DFT results

Compound	System	Method	Remark	Result
wurtzite-structure AlN containing 8.33 at.% strontium and 8.33 at.% zirconium relative to total cations	zero pressure, one Al40Sr4Zr4N48 SQS	r2SCAN+rVV10	-	mass density 3.735 g/cm^3; effective polar optical phonon frequency in the plane normal to c 588 cm^-1; effective IR-active phonon frequency for E ∥ c 514 cm^-1
electron-induced dipolar dissociation of gaseous LaCl3 into Cl⁻ and LaCl2⁺	-	r2SCAN-D4//ωB97X-D3(BJ)	not checked against measurements	thermochemical threshold at 0 K 7.62 eV
transition structure for the gas-phase conversion of HfI4 and Si(NH2)3 into HfI3 and SiI(NH2)3	doublet path; second reactant: a molecular model of a K centre, which is a threefold Si with an unpaired electron; surface modeled: silicon nitride	ωB97X-D3(BJ)	another of the model's groups binds in the highest saddle, which may lie too low	r_Hf–I (breaking bond) 2.93 Å; MBO of the breaking Hf–I bond 0.51; forming Si–I bond length 2.52 Å; Mayer bond order of the incipient Si···I bond 0.86
free pair of neutral phosphorus and tin atoms	lowest electronic state found, head-on collision, vs. center-of-mass energy	scalar-relativistic LDA	not checked against measurements	distance of closest approach r0 at E = 1 eV 1.730 Å; distance of closest approach r0 at E = 3 eV 1.668 Å; distance of closest approach r0 at E = 10 eV 1.523 Å; distance of closest approach r0 at E = 30 eV 1.311 Å; distance of closest approach r0 at E = 100 eV 1.031 Å; distance of closest approach r0 at E = 300 eV 0.797 Å
clean Ru(0001)	Br atom (bonded to 3 Ru of the surface; one of 3 alike) of reacted SiBr4 (split into BrSi (on Ru) and 3 × Br (on Ru)), adsorbed at a surface density of 0.99 × 10¹⁴ per cm²	PBEsol ΔSCF on r2SCAN+rVV10 geometries	not checked against measurements; other products may be lower	Br 3d5/2 core-level shift (CLS) from Br bound to Si in gas-phase SiBr4 after conversion to the vacuum scale by adding the adsorbate-free surface's work function -1.98 eV
(110) surface of ZnF2 with one extra ZnF2 unit	reaction Zn(CH3)* + F* + Al(CH3)3(g) → Zn(CH3)2* + AlF(CH3)2(g) at the added Zn atom (originally bonded to 5 F), in-plane supercell area: 1.65 nm2	HSE06-D3(BJ)//r2SCAN+rVV10	not checked against measurements; a state may be metastable	energy of reaction for ligand uptake -0.18 eV
gas-phase reaction Zn(SiMe3)Cl → ZnCl + SiMe3	-	a collision-limit estimate on PBE0-D3(BJ)	not checked against measurements	upper limit of log10 k∞ (k∞ in s⁻¹) at 200 °C -13.4; upper limit of log10 k∞ (k∞ in s⁻¹) at 300 °C -7.9; upper limit of log10 k∞ (k∞ in s⁻¹) at 400 °C -4.0
Al(tBu)3 adsorbed on hydroxylated α-Al2O3(0001), with 15.3 bridging OH per nm²	associative (non-dissociative) adsorption at 0.73 nm⁻²	r2SCAN+rVV10	not checked against measurements; a bond of the surface opens	energy of adsorption, negative when adsorption is favorable -0.94 eV